DFT results

Q: What does DFT (r2SCAN) give for S at the Cu site of the metastable Σ5 (310)[001] symmetric tilt boundary in θ-phase CuAl2 (replacing Cu at the most open boundary site, coverage of one solute atom per 0.91 nm²) (remark: not checked against measurements; the solute relaxes over 1 Å off that site)?
A: The segregation energy relative to a substitutional site in bulk CuAl2 (negative = favorable segregation) is -1.47 eV.